Cu1 Mo1 O6 Te1 in P$\bar{4}$2$_{1}$m
functional: hybrid DFT (HSE06)
magnitude of the largest Cu magnetic moment within atomic spheres: 0.81 Bohr magnetons